{"compound": "(010)-oriented Sr6Fe(CN2)2N3 surface", "space_group": "P21212", "method": "r2SCAN", "surface energy σ [J m-2]": 0.69}